Calculated properties

HSE06+SOC run on CdTe/MgTe0.875Se0.125 on a (001) CdTe substrate finished: electron barrier from the first layer into the second = 0.861 eV, hole barrier from the first layer into the second = 0.639 eV, calculated first layer's gap = 1.27 eV, calculated second layer's gap = 2.77 eV
r2SCAN+rVV10 run on Pm-3m TiTc (100) on top of Pnma Cr3C2 (001) finished: work of separation = 5.05 J/m², shortest distance across = 2.17 Å, contact potential = -0.575 eV
r2SCAN+rVV10 with HSE06 band edges run on F-43m NbRuSb (100) deposited on Fm-3m BaS (100) finished: valence offset (film less substrate) = 2.37 eV, conduction offset (film less substrate) = 0.303 eV
r2SCAN+rVV10 run on single-layer BiOBr on an Al (100) electrode finished: unrelaxed work of separation = 0.268 J/m², spacing = 3.50 Å, work function of the contact = 4.31 eV, change of vacuum level on adding the sheet = 0.185 eV
r2SCAN+rVV10 run on single-layer α-In2Se3 (tetrahedral In down) on a TiN (110) electrode (remark: the sheet didn't stay whole) finished: unrelaxed work of separation = 2.75 J/m², spacing = 2.35 Å, work function of the contact = 3.06 eV, change of vacuum level on adding the sheet = 2.11 eV
r²SCAN run on MgNbRu2 [P4/mmm] finished: density = 8.63 g/cm³, energy above competing phases = -12 meV/atom, cohesive energy = 5.50 eV/atom, states at Fermi level = 0.44 per eV per atom
DD-RSH-CAM with spin-orbit coupling run on Ca2Sn3O8 [#166] finished: calculated excess of the least direct gap over the band gap by DD-RSH-CAM = 0.00 eV
r2SCAN+rVV10 run on Fm-3m Au(111) on R-3m GeSb2Te4(0001) (remark: this method failed a lab check: work of separation) finished: work of separation = 0.758 J/m²
r2SCAN+rVV10 with HSE06 band edges run on P21/c Pt5Se4 (001) on top of Pn-3m Ag2O (110) (remark: this method failed a lab check: a barrier's change between two metals on one substrate) finished: electron barrier = 0.450 eV, hole barrier = 0.580 eV
r2SCAN+rVV10 run on Pm-3m ScF3 (110) on top of F-43m CdS (110) finished: work of separation = 0.863 J/m², shortest distance across = 2.36 Å, interface dipole = 1.82 eV
r2SCAN+rVV10 run on P-3m1 PtSe2 (0001) on top of Pm-3m ScAl3 (111) finished: work of separation = 0.968 J/m², shortest distance across = 2.56 Å, contact potential = 0.589 eV
r2SCAN+rVV10 run on F-43m NbRuSb (100) on top of Fd-3m Si (100), coincidence cell 2 finished: work of separation = 2.61 J/m², shortest distance across = 2.36 Å, interface dipole = -0.951 eV
r²SCAN run on Cu3Mg/a-ZrO2 stack (remark: a learned potential made the glass; this method failed a lab check: effective work function on HfO₂) finished: effective work function = 3.59 eV
r2SCAN+rVV10 run on Pm-3m SmRh (110) on top of I4/mmm Bi2O2Te (103) (remark: this method failed a lab check: work of separation) finished: work of separation = 2.16 J/m²
r2SCAN+rVV10 run on P63/mmc PtSb(10-11) on P63/mmc YCuO2(10-10) finished: shortest distance across = 2.24 Å, interface dipole = 0.863 eV
r²SCAN run on Be3Hf/a-ZrO2 stack (remark: a learned potential made the glass; this method failed a lab check: effective work function on HfO₂) finished: effective work function = 3.67 eV